Compound & Functional & Remark & Activation barrier from the separately adsorbed reactants [eV] \\
\hline
step in which adsorbed CH3CH2C(O)CHCHCHC and adsorbed O react to give adsorbed CH3CH2C(O)CHCCHC and adsorbed OH on Ru(0001) & RPBE//rev-vdW-DF2 & - & 1.68 \\
the reaction Zn(C2H5)2F* + MoF4* → Mo(C2H5)F4* + Zn(C2H5)F* on Mo(110) & rev-vdW-DF2 & this method missed its lab check; a bond is so stretched that an adsorbate may be little more than its pieces; the barrier may be far too high, as the path may not begin at the reactant's lowest pose; only an estimate, as no saddle converged & 1.19 \\